AlCuTeS [I2₁2₁2₁] / r2SCAN / root-mean-square displacement of Cu along one axis at 0 K: 0.055 Å / root-mean-square displacement of Al along one axis at 0 K: 0.053 Å / root-mean-square displacement of Te along one axis at 0 K: 0.038 Å / root-mean-square displacement of S along one axis at 0 K: 0.051 Å
Er₂Ba₃O₅Cl₂ [I4/mmm] / r2SCAN (remark: 4f levels left out) / calculated minimum direct band gap: 4.23 eV